Simulation summary

With r2SCAN+U+rVV10, we obtain for fluckite (CaMn(HAsO<sub>4</sub>)<sub>2</sub>·2H<sub>2</sub>O) a hole effective mass m<sub>h</sub>* at 2° to the [110] axis of 46 mₑ. With DFT-r2SCAN, we obtain for La<sub>2</sub>HfIr<sub>4</sub>Ge<sub>3</sub> (P-4m2) a resistivity × MFP, worst axis of 38.2 ×10⁻¹⁶ Ω m². With DFT-r2SCAN, we obtain for Sc4PSe3 (I4/mmm) a d<sub>NN</sub>(Sc–P) of 2.53 Å and a d<sub>NN</sub>(Sc–Se) of 2.71 Å. Calculations on MoMnRhGe (F-43m) with DFT-r2SCAN yield a mean net atomic charge of Mo from Bader analysis of 0.27 e, a mean net atomic charge of Mn from Bader analysis of 0.58 e, a mean net atomic charge of Rh from Bader analysis of -0.78 e and a mean net atomic charge of Ge from Bader analysis of -0.08 e. With DFT-r2SCAN, we obtain for La2YPt (Pnma) a net μ<sub>spin</sub> (SOC) of 0.45 μB per formula unit. Calculations on La2Rh3ZnP4 (P-4m2) with DFT-r2SCAN yield a lanthanum 5d density of states at the Fermi energy per eV per lanthanum atom of 0.28, a lanthanum 4f density of states at the Fermi energy per eV per lanthanum atom of 0.079, a rhodium 4d density of states at the Fermi energy per eV per rhodium atom of 0.38, a zinc 3d density of states at the Fermi energy per eV per zinc atom of 0.011 and a phosphorus 3p density of states at the Fermi energy per eV per phosphorus atom of 0.22. Calculations on CaNiAs<sub>2</sub> (Cmcm) with DFT-r2SCAN yield a Ni 3d orbital occupancy per atom of 8.9, a nickel 3d band centre (filled states only, Fermi level at zero) of -2.29 eV, an As 4s orbital occupancy per atom of 1.8, an arsenic 4s band centre (filled states only, Fermi level at zero) of -11.44 eV, an As 4p orbital occupancy per atom of 3.9 and an arsenic 4p band centre (filled states only, Fermi level at zero) of -3.77 eV. Calculations on BaSrAuGe<sub>2</sub>Si (Fmmm) with DFT-r2SCAN yield an elastic stiffness C11 of 142 GPa, an elastic stiffness C12 of 24.4 GPa, an elastic stiffness C13 of 40.3 GPa, an elastic stiffness C22 of 94.2 GPa, an elastic stiffness C23 of 21.9 GPa and an elastic stiffness C33 of 141 GPa.